First-principles data

Calculations on Pb5Te3SSe [Cm] with PBEsol yield a Debye temperature from elastic constants of 192.6 K.

Calculations on Sc2ZnGeO6 [R3] (+3.6% shear strain between [11-20] and [1-100]) with r2SCAN yield a lowest ω_opt(Γ) (< 0 if imaginary) of 106.3 cm⁻¹, an orientationally averaged electronic relative permittivity εr,∞ of 4.283 and a zero-frequency electronic refractive index (directional average) of 2.070.